Simulation summary

At the GGA-PBEsol level, Li2BeSiTe4 (Fmm2) shows a density of 4.383 g/cc and a nearest-neighbor distance averaged over all atoms of 2.534 Å.